Calculations on tetragonal Au$_{2}$Eu$_{5}$Sb (space group I4/mcm, no. 140) with PBE+U yield a heat of formation of -0.75 eV atom⁻¹. Calculations on YAlO3 (space group I4/mcm) with SevenNet-l3i5 (machine-learned potential) yield a heat of formation of -3.27 eV atom⁻¹. When YAlO3 (perovskite, Pnma) is measured, the formation enthalpy is -1813.4 kJ/mol (298 K).